First-principles data

Mg4CrSTe4 (#82) by PET-OMat-S (machine-learned potential) (remark: doubtful: it relaxed to a cell whose proportions differ from the given one's by over 8%) -> formation energy per atom -0.74 eV per atom
Sc8Co4SnSb3 (#8) by PET-OMat-S (machine-learned potential) -> formation energy per atom -0.57 eV per atom
ZrScTi2Ni8Ga4 (I4/mmm) by DFT (PBEsol) -> electronic density of states near the Fermi level (within about 0.4 eV) 0.692 states/eV per atom
Pb2RuTaO6 (P4/mmm) by TM -> net magnetic moment μ 0.10 μB/atom
Pb4SnS3Se2 (#139), at 4 GPa by DFT (r2SCAN) -> cell length a 4.179 Å, c-axis length 29.50 Å, calculated density 7.746 g cm⁻³, mean distance to the closest neighbouring atom 2.913 Å, shortest Pb–neighbor distance in the first coordination shell 2.898 Å, maximum distance from Pb to its first-shell neighbors 3.034 Å
Ti5In2 (#12), -1% [001] uniaxial strain by DFT (r2SCAN) -> maximum distance from Ti to its first-shell neighbors 3.213 Å, average lateral strain 0.360 %
LaSc3O6 (Imm2) by DFT (r2SCAN) -> formation energy per atom -3.77 eV per atom
CsRb2CdF5 (#71), -2.25% (100) biaxial strain, out-of-plane dimension fixed by hybrid DFT (HSE06) -> mean distance to the closest neighbouring atom 2.439 Å, shortest Rb–neighbor distance in the first coordination shell 2.679 Å, maximum distance from Rb to its first-shell neighbors 2.924 Å